compound & symmetry & system & theory & remark & theoretical highest occupied to lowest unoccupied eigenvalue gap [eV] & theoretical largest E$_{g}$ near the Fermi energy [eV] \\
\hline
Ca$_{2}$YAgSe$_{4}$ & P2/m & As-for-Se substitution ($\mathrm{As_{Se}}$) (next to 2 Ag, 3 Ca and 1 Y), 1 of 16 replaced & DFT-PBEsol & doubtful: the moment doesn't fit the electron count, so bands are partly filled on this k-mesh & 0.000 & 0.320 \\